DFT results

Formula, Symmetry, Theory, Remark, Mixing energy relative to CsHg2TlTe4 and CsHg2TlSe4 in the I222 structure [meV atom⁻¹]
CsHg2TlTe2Se2, "C2, #5", HSE06, doubtful: it includes the strain energy of another functional's geometry, 5.222